DFT results

At the DFT-HSE06 level, the Si⁰–Si³⁺–O diffusion step of silicon at the interface between (110)-oriented silicon and SiO2 (structural model D, entry 18, 2.36 Å Si–Si separation, 129° Si–O–Si angle) shows a defect formation energy E_form, taking the atom in crystalline silicon as the reference of 2.59 eV, a total-energy change for the migration step of 0.510 eV and a migration energy barrier of 1.60 eV.
At the HSE06 (VASP, on relaxed structures, arrangements: 8, force limit: 0.015) level, the O–Si⁴⁺–O migration pathway of arsenic around site 14 at the interface between Si(111) and SiO2 (model A, Si–O–Si angles of 139° and 118°) shows a defect formation energy E_form, taking the atom in crystalline silicon as the reference of 6.06 eV.